Calculated properties

Compound & Space group & Functional & Result & experiment \\
\hline
triclinic Gd7CoI12 & #1 & r2SCAN+rVV10 shifted to the HSE06 gap & n∞ 2.84; high-frequency dielectric constant 8.04; refractive index at 589 nm 2.45; birefringence in the long-wavelength limit 0.276; Δn at 589 nm 0.120; direct-transition absorption onset at α = 1 × 10⁴ cm⁻¹ 0.51 eV & - \\
orthorhombic K3AuH4 & #59 & r2SCAN shifted to the HSE06 gap & n∞ 1.95; high-frequency dielectric constant 3.79; refractive index at 589 nm 2.06; birefringence in the long-wavelength limit 0.086; Δn at 589 nm 0.138; reciprocal dispersive power 9.9 & - \\
orthorhombic BaCl2 & Pnma & r2SCAN+rVV10 shifted to the HSE06 gap & n∞ 1.78; high-frequency dielectric constant 3.16; refractive index at 589 nm 1.80; birefringence in the long-wavelength limit 0.012; Δn at 589 nm 0.013; reciprocal dispersive power 46 & refractive index = 1.736 (α) \\
RbYbBr3 & Pnma & r2SCAN shifted to the HSE06 gap + spin-orbit coupling & n∞ 1.75; high-frequency dielectric constant 3.05; refractive index at 589 nm 1.80; birefringence in the long-wavelength limit 0.009; Δn at 589 nm 0.012; direct-transition absorption onset at α = 1 × 10⁴ cm⁻¹ 3.14 eV & - \\
K3TlNp2S6 & C2/m & r2SCAN+rVV10 shifted to the HSE06 gap & n∞ 2.36; high-frequency dielectric constant 5.58; refractive index at 589 nm 2.55; birefringence in the long-wavelength limit 0.348; Δn at 589 nm 0.462; direct-transition absorption onset at α = 1 × 10⁴ cm⁻¹ 1.72 eV & - \\
monoclinic Sr3CuSb2O9 & #12 & r2SCAN shifted to the HSE06 gap & n∞ 1.99; high-frequency dielectric constant 3.94; refractive index at 589 nm 2.08; birefringence in the long-wavelength limit 0.022; Δn at 589 nm 0.033; direct-transition absorption onset at α = 1 × 10⁴ cm⁻¹ 2.29 eV & - \\
orthorhombic CaLuGaO4 & #62 & r2SCAN shifted to the HSE06 gap & n∞ 1.82; high-frequency dielectric constant 3.30; refractive index at 589 nm 1.84; birefringence in the long-wavelength limit 0.010; Δn at 589 nm 0.010; reciprocal dispersive power 48 & - \\
orthorhombic C4H8N2O5 & #62 & r2SCAN+rVV10 shifted to the HSE06 gap & n∞ 1.63; high-frequency dielectric constant 2.64; refractive index at 589 nm 1.65; birefringence in the long-wavelength limit 0.276; Δn at 589 nm 0.295; reciprocal dispersive power 44 & - \\